First-principles data

According to r²SCAN+rVV10, a single Cu adatom on Cu(100) has a nearest Cu neighbor distance in the transition-state geometry of the most favorable hop of 2.28 Å, a height above the topmost atom of the clean surface at the saddle point of the lowest-barrier hop of 1.82 Å, a Bader charge at the saddle point of the lowest-barrier hop of 0.01 e and an adatom spin moment magnitude (Hirshfeld) at the lowest-barrier hopping saddle point of 0.00 μ_B.